| Compound | Symmetry | Case | Method | Remark | Calculated band gap [eV] |
|---|---|---|---|---|---|
| CaBiS2Cl | C2/m | (100) surface, 13.2 Å film | HSE06 | - | 2.04 |
| Ti$_3$Ru(010) | Cmcm | film 17.7 angstroms in thickness | HSE06 | - | 0.00 |
| NaCd2InS4 | I-42m | (100) surface, 6.0 Å film | PBEsol | - | 1.59 |
| Nb$_4$B$_2$SnAs(11$\bar{2}$0) | P$\bar{6}$m2 | film 8.3 angstroms in thickness | SOGGA | - | 0.00 |
| NaH$_3$Si$_2$O$_6$ | Fdd2 | - | HSE06 | - | 6.98 |
| MgZn$_2$Te$_3$(010) | Cmc2$_1$ | film 11.4 angstroms in thickness | HISS | - | 3.02 |
| Y2IrNi | Amm2 | - | HSE06 | - | 0.00 |
| YSc$_3$Al$_4$ | Im$\bar{3}$m | - | HSE03 | - | 0.00 |
| LiAuH$_2$(11$\bar{2}$0) | R$\bar{3}$m | film 7.8 angstroms in thickness | r2SCAN+D3(BJ)-ATM | - | 1.30 |
| YNiO3 | Pnma | (001) surface, 5.1 Å film | HSE06 | - | 1.57 |
| Sr$_3$In$_4$Ga$_2$ | C2/m | - | HSE06 | - | 0.00 |
| Ge4SeTe2S | Cm | - | HSE06 | doubtful | 0.61 |
| Co$_4$ZnGa$_3$ | P4/mmm | - | HSE06 | - | 0.00 |
| L12 YbIn$_3$(111) | - | film 13.2 angstroms in thickness | MVS | 4f levels left out | 0.00 |
| Li2MgZrSe2S2 | P2/m | - | PBEsol | - | 0.51 |
| Y3ScIn4 | P4/mmm | (110) surface, 5.1 Å film | AM05 | - | 0.00 |